First-principles data

We ran DFT-PBE on rock-salt PbTe (Fm-3m) and found that its polycrystalline longitudinal sound velocity is 3.004 km s⁻¹, its isotropic aggregate VS is 1.756 km s⁻¹ and its elastic Debye temperature θD is 176.9 K. In experiments on it, the longitudinal speed of sound is 2910 m/s (rock-salt, ultrasonic), the transverse speed of sound is 1610 m/s (rock-salt, ultrasonic) and the Debye temperature is 125 K (cubic, single crystal). We ran DFT-PBE on ordered Mg₂Si₀.₅Ge₀.₅ (P4/mmm) (remark: doubtful: it includes the strain energy of another functional's geometry) and found that its excess enthalpy over a mechanical mixture of Fm3̄m Mg₂Si and Fm3̄m Mg₂Ge is 0.27 meV per atom. We ran DFT-r2SCAN on TiTaC (P3m1) (cell parameters taken from TaVC) and found that its calculated band gap is 0.00 eV. When SnGeSi₄ (I4̄m2) is calculated with DFT-PBEsol, the K0 is 77 GPa. We ran Stillinger-Weber (force field) on hexagonal zinc monosulfide (input structure: wurtzite (B4)) and found that its energy relative to zinc blende is 0.01 meV per atom. When CdHgZnTe3 (P3m1) is calculated with HSE06@PBE, the calculated band gap is 0.95 eV. We ran DFT-PBEsol on GaAl2Sb3 (P3m1) (remark: without LO-TO splitting) and found that its highest optical phonon frequency at Γ is 322 cm⁻¹. We ran DFT-PBEsol on ordered Cd₀.₅Zn₀.₅S (R3m) and found that its single-crystal elastic constant C33 is 122.2 GPa, its single-crystal elastic constant C44 is 20.72 GPa, its Poisson's ratio (Voigt–Reuss–Hill average) is 0.343, its polycrystalline longitudinal sound velocity is 4.656 km s⁻¹, its isotropic aggregate VS is 2.278 km s⁻¹ and its elastic Debye temperature θD is 272.1 K.